Within PBE, a 2D sheet of VWS₂Se₂ is found to have a N(E) within ~0.2 eV of EF of 0.584 states/eV per atom. Within PBE, rhombohedral Hg₂AsF (R3m) (at 1 GPa) is found to have a N(E) within ~0.2 eV of EF of 0.229 states/eV per atom. Within PBE+D3(BJ), trigonal NbSbCl (P3m1) is found to have a N(E) within ~0.2 eV of EF of 0.531 states/eV per atom and an average Fermi velocity of 4.227 10⁵ m/s. Within PBEsol, monoclinic TiZrVSi₆ (P2) is found to have a N(E) within ~0.2 eV of EF of 0.348 states/eV per atom. Within LAK, tetragonal SnSi₂CGe₂ (I4̄m2) (remark: doubtful) is found to have a N(E) within ~0.2 eV of EF of 0.180 states/eV per atom. Within PBEsol, RuZr2N3 (P-3m1) is found to have a N(E) within ~0.2 eV of EF of 0.320 states/eV per atom. Within PBE, hexagonal Ti₃Co₃Ge₂Si (P6̄) (at 8 GPa) is found to have a N(E) within ~0.2 eV of EF of 0.720 states/eV per atom. Within optB88-vdW, trigonal Si₄Ge₃Sn (P3m1) is found to have a N(E) within ~0.2 eV of EF of 0.056 states/eV per atom. cubic Ru₂NiAl (Fm3̄m) was studied in PBEsol, where its N(E) within ~0.2 eV of EF equals 1.128 states/eV per atom and its average Fermi velocity equals 2.767 10⁵ m/s. Within LDA (VWN), tetragonal CoAuZn₂ (P4/mmm) is found to have a N(E) within ~0.2 eV of EF of 0.484 states/eV per atom, an average Fermi velocity of 4.057 10⁵ m/s and a largest single-site spin moment (m_max) of 0.000 μ_B. CdZrO2Se (P4/mmm) was studied in LDA, where its N(E) within ~0.2 eV of EF equals 0.224 states/eV per atom. Within PBEsol, orthorhombic MnFePtNi (Pmmm) (remark: not the ground state) is found to have a N(E) within ~0.2 eV of EF of 1.152 states/eV per atom, an average Fermi velocity of 2.895 10⁵ m/s, a spin polarization P close to the Fermi level of 27.19 % and a largest single-site spin moment (m_max) of 2.630 μ_B. Se (C2/m) (at 3 GPa) was studied in r2SCAN+D3(BJ) (remark: doubtful), where its N(E) within ~0.2 eV of EF equals 0.106 states/eV per atom. LuPtSn (P-62m) (+3% biaxial strain in the (0001) plane) was studied in PBEsol, where its N(E) within ~0.2 eV of EF equals 0.318 states/eV per atom. Within TPSS, trigonal CuIn (P3̄m1) is found to have a N(E) within ~0.2 eV of EF of 0.354 states/eV per atom. monoclinic SnGeSi (C2/m) (+0.5% biaxial strain in the (001) plane) was studied in PBEsol+SOC, where its N(E) within ~0.2 eV of EF equals 0.087 states/eV per atom. Within RPBE, tetragonal TiRuNiAl (P4mm) is found to have a N(E) within ~0.2 eV of EF of 0.374 states/eV per atom. Within WC, hcp Ru (-1.2% biaxial strain in the (11-20) plane) is found to have a N(E) within ~0.2 eV of EF of 0.788 states/eV per atom, an average Fermi velocity of 6.614 10⁵ m/s, an elastic strain energy of 9.191 meV per atom and an avg. in-plane stress (+ = tension) of -9.256 GPa. Cd2AsF (R-3m) (at 10 GPa) was studied in LDA, where its N(E) within ~0.2 eV of EF equals 0.069 states/eV per atom. orthorhombic TiCoCu₂ (Pmmm) (+1.5% uniaxial strain along [100], other dimensions held) was studied in WC, where its N(E) within ~0.2 eV of EF equals 0.658 states/eV per atom, its average Fermi velocity equals 3.023 10⁵ m/s, its spin polarization P close to the Fermi level equals -20.81 % and its largest single-site spin moment (m_max) equals 0.586 μ_B. Within PBE, tetragonal Sn₃Zn₃As₄ (P4̄2m) (at 2 GPa) (remark: doubtful) is found to have a N(E) within ~0.2 eV of EF of 0.255 states/eV per atom. Within RPBE, a 2D sheet of HfSnSe₄ (on the lattice of HfSnS4) (remark: doubtful) is found to have a N(E) within ~0.2 eV of EF of 0.188 states/eV per atom. NiIn2O4 (I4/mmm) was studied in PBEsol, where its N(E) within ~0.2 eV of EF equals 0.273 states/eV per atom, its spin polarization P close to the Fermi level equals -17.42 % and its largest single-site spin moment (m_max) equals 0.382 μ_B. Within PBEsol, tetragonal ZnSiP₂ (P4/mmm) is found to have a N(E) within ~0.2 eV of EF of 0.398 states/eV per atom.